crystal; space group; case; theory; remark; result
β-Si3N4; P6_3/m, No. 176; manganese-for-silicon substitution (Mn_Si), charge +1, spin 1, about Cs symmetry, nucleus: N with 2 Si at 1.75 to 1.76 Å and 1 Mn at 1.78 Å, 1.78 Å from the atom with the most spin, mean of 2 alike; r2SCAN on HSE06 geometries; -; "quadrupole coupling eQVzz/h of ¹⁴N -1.78 MHz; net spin on the atom (in its Voronoi cell) 0.061 electrons"
GaN; -; pair made of an iron-for-gallium substitution and a vacant nitrogen site (Fe_Ga–Va_N), charge 0, spin 2, about Cs symmetry, nucleus: N with 3 Ga at 1.91 to 1.94 Å and 1 Fe at 2.02 Å, 2.02 Å from the atom with the most spin, mean of 2 alike; r2SCAN on HSE06 geometries; -; "quadrupole coupling eQVzz/h of ¹⁴N -0.79 MHz; net spin on the atom (in its Voronoi cell) 0.086 electrons"
AlN; -; nitrogen self-interstitial (N_i), charge -2, spin 1/2, about Cs symmetry, nucleus: N with 3 Al at 1.77 to 1.92 Å, part of the defect, 2.08 Å from the atom with the most spin; r2SCAN on HSE06 geometries; this charge is never the stable one; "quadrupole coupling eQVzz/h of ¹⁴N 3.66 MHz; net spin on the atom (in its Voronoi cell) 0.383 electrons"
monoclinic HfO2; -; pair made of interstitial hydrogen and interstitial nitrogen (H_i–N_i), charge -1, spin 1/2, about C1 symmetry, nucleus: N with 1 H at 1.01 Å and 3 Hf at 2.21 to 2.32 Å, part of the defect and with the most spin; PBEsol on HSE06 geometries; "this charge is never the stable one; the sign means little, as η is near 1"; quadrupole coupling eQVzz/h of ¹⁴N -2.51 MHz